We ran DFT-r2SCAN on Ho3HgN [No. 63] (remark: 4f levels left out) and found that its calculated band gap after filling with fluorine is 0.00 eV. When Ba4Fe4O11 [No. 65] (element: F) is calculated with r²SCAN+U, the calculated band gap after filling with fluorine is 0.00 eV. When Y6CoBi2 [P-62m] is calculated with DFT-r2SCAN, the calculated band gap after filling with fluorine is 0.00 eV.